Calculated properties

r2SCAN predicts that interstitial O in Ni3Si (Pm-3m) (remark: not checked against measurements) has a formation energy relative to the most stable O site in the extreme Ni-rich limit, where a native defect has zero formation energy of 0.00 eV, a formation energy relative to the most stable O site in the extreme Si-rich limit, where a native defect has zero formation energy of 0.20 eV and a formation energy relative to the most stable O site, at the midpoint of the chemical potential range of 0.00 eV.

RPBE gives off-center O on Ru's site in elemental ruthenium (Ru) (P6_3/mmc) (remark: not checked against measurements) a ΔE_f relative to the most stable O site of 0.60 eV.